First-principles data

Within optB88-vdW, AlCTi2 in R3m is found to have a density of states within about 0.4 eV of the Fermi energy of 0.462 states/eV per atom.

Within HSE06 hybrid DFT, the (10-10) surface of AuPt in P63/mmc (7.3 Å thin film) (remark: doubtful) is found to have a density of states within about 0.4 eV of the Fermi energy of 0.626 states/eV per atom.

Within mBEEF, neutral B in an interstitial position in RhRuSi2Sr2 in P-4m2 (24-atom supercell) is found to have a density of states within about 0.4 eV of the Fermi energy of 0.405 states/eV per atom.

Within r2SCAN meta-GGA, HfTi4MoN6 in C2/m is found to have a density of states within about 0.4 eV of the Fermi energy of 0.392 states/eV per atom.

Within rev-vdW-DF2, Cr3N4Nb4W in P4mm is found to have a density of states within about 0.4 eV of the Fermi energy of 0.367 states/eV per atom.

Au incorporated on the Mn sublattice in tau-manganese aluminum (1/16 substitution) was studied in mBEEF, where its density of states within about 0.4 eV of the Fermi energy equals 0.534 states/eV per atom, its spin polarization around the Fermi energy equals -38.92 % and its largest atomic spin magnetic moment equals 3.038 Bohr magnetons.

Within PBEsol+D3(BJ), Br incorporated on the S sublattice in Cu2STe in P4mm (12.5% Br doping) is found to have a density of states within about 0.4 eV of the Fermi energy of 0.566 states/eV per atom.

Within r2SCAN meta-GGA, HfNbN in P4/nmm is found to have a density of states within about 0.4 eV of the Fermi energy of 0.471 states/eV per atom.

Sb incorporated on the Se sublattice in NbS6Se2W3 in Imm2 (1/4 substitution) was studied in r2SCAN+D3(BJ), where its density of states within about 0.4 eV of the Fermi energy equals 0.381 states/eV per atom.

S incorporated on the O sublattice (site 2 of 5) in O12TaTi5 in C2/m (1/24 substitution) was studied in PBEsol+U, where its density of states within about 0.4 eV of the Fermi energy equals 0.464 states/eV per atom.

CN2Nb2Ta in P-6m2 was studied in SOGGA, where its density of states within about 0.4 eV of the Fermi energy equals 0.344 states/eV per atom.

A neutral Pt antisite on the Sn site (10-fold site) in Ni2PtSn4 in R-3m (28-atom supercell) was studied in r2SCAN+SOC, where its density of states within about 0.4 eV of the Fermi energy equals 0.414 states/eV per atom.